DFT results

SiO₂/Si(001) interface at a compressive biaxial strain of 1.5%, Si atom (bonded to 3 O at 1.63 to 1.64 Å and 1 Si at 2.43 Å; 1.4 Å into the amorphous SiO2 from the interface) in a stack; r2SCAN ΔSCF on HSE06 geometries (remark: atoms' shifts narrowly missed their lab check; one small model of the interface; the frozen core made Si's shifts 12% too large in test molecules; includes this model's interface dipole); core-level Si 2p binding-energy shift (relative to the mean line inside the Si): 3.17 eV